## CuLa3Ge3 [No. 44]
r2SCAN+rVV10 results
work of adhesion W_ad on MgO(001) (r2SCAN+rVV10): 0.59 J m⁻²
adhesion-to-cohesion ratio for contact with MgO(001) at the r²SCAN-rVV10 level: 0.38

## Sb2S3(101)/tetragonal BaTiO3(100) interface
r2SCAN+rVV10 with HSE06 band edges results
valence-band edge of Sb2S3 above that of BaTiO3: 2.21 eV
conduction-band edge of Sb2S3 above that of BaTiO3: 0.711 eV

## MoSe2(0001)/Cu2CdGeTe4(110) interface
r2SCAN+rVV10 with HSE06 band edges results
valence-band edge of MoSe2 above that of Cu2CdGeTe4: -0.633 eV
conduction-band edge of MoSe2 above that of Cu2CdGeTe4: 0.243 eV

## β-Al1.5Ga0.5O3/β-Al0.5Ga1.5O3 on β-Al1.5Ga0.5O3(001)
a dielectric-dependent hybrid with spin–orbit coupling results
conduction-band edge of β-Al0.5Ga1.5O3 above that of β-Al1.5Ga0.5O3: -1.05 eV
calculated E_g(β-Al1.5Ga0.5O3): 7.04 eV
calculated E_g(β-Al0.5Ga1.5O3): 5.74 eV

## I4/mmm ZrH2(101) on Fm-3m LaTe(100)
r2SCAN+rVV10 results
work of separation: 1.10 J m⁻²
shortest interfacial contact distance: 2.37 angstrom
work function difference (ZrH2 minus LaTe): 0.852 eV

## CaO(100)/Sr4P2O(001) interface
r2SCAN+rVV10 with HSE06 band edges results
valence-band edge of CaO above that of Sr4P2O: -2.49 eV
conduction-band edge of CaO above that of Sr4P2O: 0.913 eV

## SrO(100)/CdCN2(01-12) interface, coincidence cell 2
r2SCAN+rVV10 results
work of separation: 0.861 J m⁻²
shortest interfacial contact distance: 2.30 angstrom
potential step due to the interface dipole: -1.43 eV

## I41/a SrZnF4(101) on Pnma MgB4(001)
r2SCAN+rVV10 results
work of separation: 1.80 J m⁻²
shortest interfacial contact distance: 1.46 angstrom
potential step due to the interface dipole: 0.512 eV

## R-3 La4Ti3O12(10-14) on Fd-3m Si(100)
r2SCAN+rVV10 results
work of separation: 1.65 J m⁻²
shortest interfacial contact distance: 1.69 angstrom
potential step due to the interface dipole: -2.38 eV

## P63/mmc Mg(0001) on P4mm PbTiO3(100)
r2SCAN+rVV10 with HSE06 band edges results
remark: this method failed a lab check: a barrier's change between two metals on one substrate
electron Schottky barrier: 0.178 eV
hole Schottky barrier: 2.68 eV

## Au(111)/NiSb(10-10) interface
r2SCAN+rVV10 results
work of separation: 1.58 J m⁻²
shortest interfacial contact distance: 2.65 angstrom
work function difference (Au minus NiSb): 0.427 eV

## Pnma BaSi2O5(100) on Pmn21 Cu2HgSiSe4(010)
r2SCAN+rVV10 with HSE06 band edges results
valence-band edge of BaSi2O5 above that of Cu2HgSiSe4: -0.908 eV
conduction-band edge of BaSi2O5 above that of Cu2HgSiSe4: 4.73 eV

## Hf5Te4(110) on CsAgO(110)
r2SCAN+rVV10 with HSE06 band edges results
remark: this method failed a lab check: a barrier's change between two metals on one substrate
electron Schottky barrier: 0.513 eV
hole Schottky barrier: 2.22 eV

## Fd-3m ZrMo2(110) on C2/c YNbO4(010)
r2SCAN+rVV10 with HSE06 band edges results
remark: this method failed a lab check: a barrier's change between two metals on one substrate
electron Schottky barrier: 1.02 eV
hole Schottky barrier: 4.16 eV

## monoclinic MoO2(010)/La2SiO5(010) interface
r2SCAN+rVV10 results
remark: this method failed a lab check: work of separation
work of separation: 1.36 J m⁻²

## LuPd(110)/TlBr(110) interface
r2SCAN+rVV10 results
shortest interfacial contact distance: 2.87 angstrom
potential step due to the interface dipole: -0.240 eV